Computed values

We ran PET-OMat-S (machine-learned potential) on Ca2IrZn6 (P-3m1) (remark: without LO-TO splitting) and found that its highest zone-center phonon frequency is 218 cm⁻¹.
We ran DFT (PBEsol) on ScZr2Zn3 (P4/mmm) (remark: without LO-TO splitting) and found that its highest zone-center phonon frequency is 213 cm⁻¹.
We ran SevenNet-l3i5 (machine-learned potential) on MnAu<sub>2</sub>Ag<sub>6</sub> (C2/m) (remark: without LO-TO splitting) and found that its highest zone-center phonon frequency is 163 cm⁻¹.
We ran PET-MAD-S 1.6 (machine-learned potential) on ordered AlAs<sub>0.6</sub>Sb<sub>0.4</sub> (R3m) (remark: without LO-TO splitting) and found that its highest zone-center phonon frequency is 370 cm⁻¹.
We ran PET-OMat-S (machine-learned potential) on Rh<sub>2</sub>Au<sub>3</sub>Zn<sub>4</sub> (P-3m1) (remark: without LO-TO splitting) and found that its highest zone-center phonon frequency is 190 cm⁻¹.
When Y<sub>6</sub>In<sub>2</sub>N (Fm-3m) is calculated with DFT (PBEsol) (remark: without LO-TO splitting), the highest zone-center phonon frequency is 407 cm⁻¹.
We ran r2SCAN meta-GGA on CrAl<sub>4</sub> (I4/m) (remark: doubtful: it relaxed to a cell whose proportions differ from the given one's by over 8%; without LO-TO splitting) and found that its highest zone-center phonon frequency is 349 cm⁻¹.
When Ta<sub>5</sub>Nb<sub>2</sub> (I4/mmm) is calculated with SevenNet-l3i5 (machine-learned potential) (remark: without LO-TO splitting), the highest zone-center phonon frequency is 180 cm⁻¹.
When Ti4VGa3 (I4/mcm) is calculated with PET-OMat-S (machine-learned potential) (remark: without LO-TO splitting), the highest zone-center phonon frequency is 312 cm⁻¹.
We ran PET-OMat-S (machine-learned potential) on Co2In3 (P-3m1) (remark: without LO-TO splitting) and found that its highest zone-center phonon frequency is 216 cm⁻¹.
When BaCoTaO<sub>5</sub> (C2/c) is calculated with DFT (PBEsol) (remark: without LO-TO splitting), the highest zone-center phonon frequency is 870 cm⁻¹.
When ScPd6Sn2 (P-62m) is calculated with DFT (PBEsol) (remark: without LO-TO splitting), the highest zone-center phonon frequency is 257 cm⁻¹.
When SrYO (C2/m) is calculated with MACE-MPA-0 (machine-learned potential) (remark: without LO-TO splitting), the highest zone-center phonon frequency is 462 cm⁻¹.
We ran PET-OMAD-S+D3(BJ) (machine-learned potential) on CsTlCu<sub>2</sub>Cl<sub>4</sub> (I222) (remark: doubtful: it relaxed to a cell whose proportions differ from the given one's by over 8%; without LO-TO splitting) and found that its highest zone-center phonon frequency is 397 cm⁻¹.
We ran DFT (PBEsol) on Ta<sub>2</sub>W<sub>4</sub>Mo (Cm) (remark: without LO-TO splitting) and found that its highest zone-center phonon frequency is 232 cm⁻¹.
We ran DFT (PBEsol) on Li<sub>3</sub>Tl<sub>2</sub>Br<sub>5</sub> (C2/m) (remark: without LO-TO splitting) and found that its highest zone-center phonon frequency is 344 cm⁻¹.
We ran MACE-MPA-0 (machine-learned potential) on YWN<sub>2</sub> (Pnma) (remark: without LO-TO splitting) and found that its highest zone-center phonon frequency is 583 cm⁻¹.
We ran DFT (PBEsol) on Nb<sub>4</sub>V<sub>2</sub>Mo<sub>3</sub> (P-3m1) (remark: without LO-TO splitting) and found that its highest zone-center phonon frequency is 262 cm⁻¹.
We ran DFT (PBEsol) on quaternary Heusler CrFeCoGe (F-43m) (remark: without LO-TO splitting) and found that its highest zone-center phonon frequency is 259 cm⁻¹.
When IrPt<sub>4</sub>Pd<sub>3</sub> (I4/mmm) is calculated with PET-OMat-S (machine-learned potential) (remark: without LO-TO splitting), the highest zone-center phonon frequency is 202 cm⁻¹.
When Ta2MoN3 (P-62m) is calculated with DFT (PBEsol) (remark: without LO-TO splitting), the highest zone-center phonon frequency is 700 cm⁻¹.
We ran PET-MAD-S 1.6 (machine-learned potential) on TiRh6Al5 (Cmmm) (remark: without LO-TO splitting) and found that its highest zone-center phonon frequency is 391 cm⁻¹.
We ran DFT (PBEsol) on ordered Cd<sub>0.8</sub>Zn<sub>0.2</sub>O (R3m) (remark: without LO-TO splitting) and found that its highest zone-center phonon frequency is 528 cm⁻¹.
When Hf<sub>4</sub>CuZn (P4/mmm) is calculated with MACE-MPA-0 (machine-learned potential) (remark: without LO-TO splitting), the highest zone-center phonon frequency is 153 cm⁻¹.